hexagonal La<sub>7</sub>Lu (P6<sub>3</sub>/mmc, no. 194) / PBEsol, at 300 K with vibrations / vibrationally corrected PBEsol equilibrium volume at 300 K: 33.43 Å³/atom
iron zinc boride (Fe₄ZnB₄) (Immm, no. 71) / DFT-r2SCAN / smallest principal plasma frequency: 2.47 eV / intraband plasma frequency maximised over crystal directions: 4.27 eV / RMS Fermi velocity v<sub>F</sub>,rms: 3.83 10⁵ m/s / ρ<sub>0λ</sub>: 15.4 10⁻¹⁶ Ω m² / resistivity times electron mean free path along the axis where the product is smallest: 10.6 10⁻¹⁶ Ω m² / resistivity–mean free path product along the least favorable axis: 41.5 10⁻¹⁶ Ω m²
monoclinic Tl<sub>2</sub>ZnCl<sub>4</sub> (P2<sub>1</sub>/c, no. 14) / r2SCAN+rVV10 / volume per atom: 28 Å³/atom
monoclinic CsBiO<sub>2</sub> (C2/c, no. 15) / DFT-r2SCAN / electron band mass: 0.99 m0
orthorhombic LiHF<sub>2</sub> (Pnnm, no. 58) / DFT-HSE06 / calculated minimum vertical gap between the valence and conduction bands: 10.90 eV / crystallographic density D<sub>x</sub>: 2.37 g/cm³; vs experiment: LiHF2 (R-3m): density 2.22 g/cm³
Cs2Ag3I7 (Pm) / DFT-HSE06 / calculated bandgap: 1.4 eV
trigonal BaCaMgN<sub>2</sub> (P3m1, no. 156) / DFT-PBEsol / formation energy: -0.6 eV/atom
tetragonal Tl<sub>4</sub>SnS<sub>3</sub> (I4/mcm, no. 140) / r2SCAN+rVV10 / calculated bandgap: 0.0 eV
tetragonal LiPd<sub>4</sub>H<sub>4</sub> (I4/m, no. 87) / DFT-r2SCAN / volume per atom: 9 Å³/atom
cubic Ca<sub>2</sub>Sn / DFT-r2SCAN / magnetization M: 0.0 μ_B/atom
PdBe3 (P63/mmc) / DFT-PBE / crystallographic density D<sub>x</sub>: 5.65 g/cm³ / energy relative to the most stable decomposition products: 72 meV/atom / cohesive energy E<sub>c</sub>: 4.03 eV/atom / total DOS at the Fermi energy: 0.28 per eV per atom
trigonal ScTiB<sub>2</sub>Cl<sub>2</sub> (P3m1, no. 156) / DFT-PBEsol / formation energy: -1.4 eV/atom
tetragonal Na<sub>2</sub>PtH<sub>2</sub> (I4/mmm, no. 139) / linear response in r2SCAN / e-ph coupling parameter λ from the r²SCAN meta-GGA: 0.08
Ti2O3(C2O4) (P-1) / r2SCAN+D4 / formation energy: -2.3 eV/atom
tetragonal CdIn<sub>2</sub>S<sub>4</sub> (I-4, no. 82) / DFT-r2SCAN / conduction-band density of states effective mass: 0.22 m0 / effective electron mass m<sub>n</sub>* in the direction of lowest mass: 0.23 m0 / largest principal value of the conduction-band effective mass tensor: 0.24 m0 / splitting between the lowest and next conduction bands at the conduction band minimum: 1.89 eV / hole density-of-states effective mass: 3.45 m0 / smallest principal effective mass of holes: 1.16 m0; vs experiment: CdIn2S4 (Fd-3m): electron mass 0.17 m_e (Faraday effect), hole mass 0.3 m_e
cubic PbPtTe (P2<sub>1</sub>3, no. 198) / DFT-r2SCAN / volume per atom: 25 Å³/atom
orthorhombic CuPS (Pnma, no. 62) / DFT-r2SCAN / crystallographic density D<sub>x</sub>: 4.05 g/cm³ / energy relative to the most stable decomposition products: 3 meV/atom / cohesive energy E<sub>c</sub>: 3.71 eV/atom / total DOS at the Fermi energy: 0.04 per eV per atom
β-Mg3As2 (P-3m1) / DFT-r2SCAN / electron band mass: 0.31 m0
tetragonal CaIn<sub>2</sub>Bi (P4/mmm, no. 123) / r2SCAN+rVV10 / flat-surface solar absorptance: 23 % / −Re(ε)/Im(ε) at a wavelength of 555 nm: 1.11 / reflectance at 555 nm: 72 % / T<sub>vis</sub> (daylight, 10 nm thick film): 25 % / reflectivity difference ΔR between polarisations at λ = 555 nm: 13 points / principal plasma energy ratio ħω_p,mid/ħω_p,max: 0.88
cubic Rb<sub>2</sub>AgAsCl<sub>6</sub> (Fm-3m, no. 225) / r2SCAN+rVV10 / electron band mass: 0.36 m0
tetragonal Cs<sub>2</sub>PbI<sub>2</sub>Cl<sub>2</sub> (I4/mmm, no. 139) / at 0 K, the Pockels tensor / largest linear electro-optic coefficient at constant strain: 0.00 pm/V / largest clamped electro-optic figure of merit n³r/ε with ε along the field: 0.00 pm/V / n³r^S in the optimum orientation: 0.0 pm/V
tetragonal ThOs<sub>2</sub>Ge<sub>2</sub> (I4/mmm, no. 139) / DFT-r2SCAN / formation energy: -0.5 eV/atom
tetragonal YNiSi (I4<sub>1</sub>md, no. 109) / DFT-r2SCAN / calculated bandgap: 0.0 eV
monoclinic SiOSe (P2<sub>1</sub>/c, no. 14) / r2SCAN+rVV10 / formation energy: -1.7 eV/atom